Simulation summary

When HF₂⁻ attack on SiH₃-Br in water leading to Si–Br cleavage (3 further explicit waters, etchant at 1 mol/L, associative path) is calculated with DLPNO-CCSD(T)/CBS//B3LYP-D4 plus ωB97M-V/SMD solvation (remark: this method missed its lab check; rough, as its top isn't a saddle), the Gibbs energy barrier at 25 °C (largest rise from the reactants or any minimum reached first) is 23.8 kJ/mol and the log10 of the Eyring rate per bond in s⁻¹ (25 °C, 1 mol/L of etchant) is 8.6.
When the aqueous cleavage of the Si-O bond of SiF3-OAl(OH)3⁻ (a cluster model of a silicate of Al) by water (helped by H3PO4) (3 further explicit waters, etchant at 1 mol/L, an alternative to the lowest path found, associative path) is calculated with r2SCAN-D4/SMD//B3LYP-D4 (remark: this method missed its lab check; the metal has fewer neighbors than in many solids, so may react far more easily than its film; the metal may hold too few waters; forms with a further bridge, which can be much lower, were left out), the Gibbs energy barrier at 25 °C (largest rise from the reactants or any minimum reached first) is 42.9 kJ/mol.
We ran PBE0-D3(BJ)/SMD//B3LYP-D4 on the cleavage by aqueous H₃PO₄ of the Si–N bond of SiF₂-NH in cyclic SiF₂NH(SiH₂NH), a cluster model for silicon nitride (3 further explicit waters, etchant at 1 mol/L, an alternative to the lowest path found, associative path) (remark: this method missed its lab check; ωB97M-V's Si-N barriers are far below those from measured etch rates) and found that its Gibbs energy barrier at 25 °C (largest rise from the reactants or any minimum reached first) is 32.9 kJ/mol.
When the aqueous cleavage of the Ge-O bond of Ge(OH)3-OGe(OH)3 (a cluster model of GeO2) by OH⁻ (1 further explicit water, etchant at 1 mol/L, associative path) is calculated with ωB97M-V/C-PCM//B3LYP-D4 (remark: this method missed its lab check; with so few waters the barrier may be far off), the Gibbs energy barrier at 25 °C (largest rise from the reactants or any minimum reached first) is 39.5 kJ/mol and the log10 of the Eyring rate per bond in s⁻¹ (25 °C, 1 mol/L of etchant) is 5.9.
We ran PBE0-D3(BJ)/SMD//B3LYP-D4 on aqueous Si-O scission with H₃PO₄ as the etching species (Si(OH)F₂-OSiH₃ cluster for SiO₂) (no further explicit waters, etchant at 1 mol/L, associative path) (remark: this method missed its lab check) and found that its Gibbs energy barrier at 25 °C (largest rise from the reactants or any minimum reached first) is 53.9 kJ/mol and its log10 of the Eyring rate per bond in s⁻¹ (25 °C, 1 mol/L of etchant) is 3.3.
When the aqueous cleavage of the Si-O bond of Si(OH)-O at a corner of the cage Si4O6, whose other corners bear H (a cluster model of SiO2) by water (helped by H3PO4) (3 further explicit waters, etchant at 1 mol/L, associative path) is calculated with LC-ωPBE-D3(BJ)/SMD//B3LYP-D4 (remark: this method missed its lab check), the Gibbs energy barrier at 25 °C (largest rise from the reactants or any minimum reached first) is 56.0 kJ/mol and the log10 of the Eyring rate per bond in s⁻¹ (25 °C, 1 mol/L of etchant) is 3.0.
We ran PBE0-D3(BJ)/SMD//B3LYP-D4 on the aqueous oxidation of the Si-Si bond of SiH2(SiH3)-SiH3 (a cluster model of silicon) by H2O2 with NH3 (3 further explicit waters, etchant at 1 mol/L, its parts already together, an alternative to the lowest path found, multistep oxidation) (remark: this method missed its lab check; rough, as a constrained structure stands in for a saddle) and found that its Gibbs energy barrier at 25 °C (largest rise from the reactants or any minimum reached first) is 79.9 kJ/mol.
We ran ωB97M-V/C-PCM//B3LYP-D4 on the aqueous cleavage of the Ti-N bond of Ti(OH)3-NHTi(OH)3 (a cluster model of the oxidised surface of a nitride of Ti) by HF (3 further explicit waters, etchant at 1 mol/L, a path on which the metal first binds the new group) (remark: this method missed its lab check; rough, as its top isn't a saddle; the metal has fewer neighbors than in many solids, so may react far more easily than its film; the metal may hold too few waters; ωB97M-V's barriers on metals are below measured ones; forms with a further bridge, which can be much lower, were left out) and found that its Gibbs energy barrier at 25 °C (largest rise from the reactants or any minimum reached first) is 23.3 kJ/mol and its log10 of the Eyring rate per bond in s⁻¹ (25 °C, 1 mol/L of etchant) is 8.7.